Si7C(100) surface (space group #121) (thickness t = 12.9 Å) was studied in r2SCAN+rVV10, where its ionization potential equals 4.87 eV.
The (100) surface plane of CoPS (cobalt phosphosulfide) (space group #14) (thickness t = 10.7 Å) was studied in DFT (LDA), where its ionization potential equals 5.22 eV.
Within HISS, the (100) surface plane of Ga2O3 (gallium(III) oxide) (space group #60) (thickness t = 11.0 Å) is found to have an ionization potential of 8.14 eV.
Within DFT-HSE06, AgInTiS3(010) surface (space group #63) (thickness t = 22.7 Å) is found to have an ionization potential of 4.41 eV.
Within DFT-r2SCAN, GaAl2P2Sb(010) surface (space group #8) (thickness t = 4.0 Å) is found to have an ionization potential of 5.81 eV.
RbScTe2(11-20) surface (space group #194) (thickness t = 10.6 Å) was studied in DFT-HSE06, where its ionization potential equals 4.47 eV.
Within DFT-r2SCAN, fergusonite lutetium niobate(010) surface (thickness t = 5.4 Å) is found to have an ionization potential of 7.48 eV.
The (010) surface of In2GaAl2As5 (space group Imm2) (8.3 Å film) was studied in DFT-HSE06, where its ionization potential equals 5.47 eV.
Within vdW-DF3-opt1, TlZnCl3(001) surface (space group #12) (thickness t = 4.9 Å) is found to have an ionization potential of 7.28 eV.
Within DFT-r2SCAN, Ca2Ge3O8(110) surface (space group #12) (thickness t = 15.4 Å) is found to have an ionization potential of 7.03 eV.
In2PAs(010) surface (space group #26) (thickness t = 7.3 Å) was studied in DFT-PBEsol, where its ionization potential equals 4.89 eV.
ScSbTe3(010) surface (space group #62) (thickness t = 6.3 Å) was studied in DFT-HSE06, where its ionization potential equals 5.48 eV.
MnPbTeO6(11-20) surface (space group #149) (thickness t = 10.2 Å) was studied in HISS (remark: not the ground state), where its ionization potential equals 8.08 eV.
A 2D form of Hf2Sn3Se10 (space group #12) (1 layer thick) was studied in HSE03, where its ionization potential equals 6.29 eV.
The (100) surface of EuFCl (space group P4/nmm) (8.0 Å film) was studied in HSEsol, where its ionization potential equals 3.75 eV.
The (10-11) surface plane of Li6UO6 (hexalithium uranate) (space group #166) (thickness t = 15.5 Å) was studied in r2SCAN+SOC, where its ionization potential equals 4.65 eV.
YNbN2O(010) surface (space group #26) (thickness t = 18.5 Å) was studied in HISS, where its ionization potential equals 6.20 eV.
Within DFT-r2SCAN, RbMgCrF6(11-20) surface (space group #149) (thickness t = 7.8 Å) is found to have an ionization potential of 6.67 eV.
LuInO3(100) surface (space group #62) (thickness t = 11.4 Å) was studied in DFT-HSE06, where its ionization potential equals 6.78 eV.
Within MVS, a 2D form of RhNbSe2Te2 (space group #6) (1 layer thick) (remark: doubtful) is found to have an ionization potential of 5.40 eV.
Within optPBE-vdW, the (11-20) surface plane of KOsF6 (potassium hexafluoroosmate(V)) (space group #148) (thickness t = 7.5 Å) is found to have an ionization potential of 7.54 eV.
The (100) surface of HfO2 (space group P42/nmc) (3.6 Å film) was studied in DFT-r2SCAN (remark: doubtful: the cells may differ in a second way, such as a distortion that only some of them made, so their differences needn't come from the stated change), where its ionization potential equals 6.43 eV.
Within AM05, the (010) surface of Cs4RhO4 (space group C2/m) (9.9 Å film) is found to have an ionization potential of 2.61 eV.
The (001) surface plane of Mg2GeO4 (magnesium orthogermanate) (space group #70) (thickness t = 8.1 Å) was studied in DFT-r2SCAN, where its ionization potential equals 6.95 eV.